DFT results

MoVNbTi (F4̄3m) by r2SCAN meta-GGA -> mean atoms-in-molecules (AIM) charge on Ti 1.07 e, mean atoms-in-molecules (AIM) charge on Nb 0.10 e, mean atoms-in-molecules (AIM) charge on V 0.20 e, mean atoms-in-molecules (AIM) charge on Mo -1.37 e
YbKPS₄ (Pnma) by r2SCAN+rVV10 -> mean atoms-in-molecules (AIM) charge on K 0.85 e, mean atoms-in-molecules (AIM) charge on Yb 1.58 e, mean atoms-in-molecules (AIM) charge on P 1.53 e, mean atoms-in-molecules (AIM) charge on S -0.99 e
CrMnCuS₄ (Imma) by r2SCAN meta-GGA -> mean atoms-in-molecules (AIM) charge on Cu 0.63 e, mean atoms-in-molecules (AIM) charge on Mn 1.35 e, mean atoms-in-molecules (AIM) charge on Cr 1.40 e, mean atoms-in-molecules (AIM) charge on S -0.84 e
CaLa3S4 (Cmmm) by r2SCAN meta-GGA -> mean atoms-in-molecules (AIM) charge on Ca 1.47 e, mean atoms-in-molecules (AIM) charge on La 1.60 e, mean atoms-in-molecules (AIM) charge on S -1.57 e
AuPd₂V (Cmcm) by r2SCAN meta-GGA -> mean atoms-in-molecules (AIM) charge on V 1.29 e, mean atoms-in-molecules (AIM) charge on Pd -0.35 e, mean atoms-in-molecules (AIM) charge on Au -0.58 e
AlCo₄Fe (C2/m) by r2SCAN meta-GGA -> mean atoms-in-molecules (AIM) charge on Fe 0.24 e, mean atoms-in-molecules (AIM) charge on Co -0.51 e, mean atoms-in-molecules (AIM) charge on Al 1.81 e
Gd2IrO6 (P212121) by r2SCAN meta-GGA -> mean atoms-in-molecules (AIM) charge on Gd 2.22 e, mean atoms-in-molecules (AIM) charge on Ir 2.28 e, mean atoms-in-molecules (AIM) charge on O -1.12 e
RuSrSi (P4/nmm) by r2SCAN meta-GGA -> mean atoms-in-molecules (AIM) charge on Sr 1.28 e, mean atoms-in-molecules (AIM) charge on Ru -1.08 e, mean atoms-in-molecules (AIM) charge on Si -0.20 e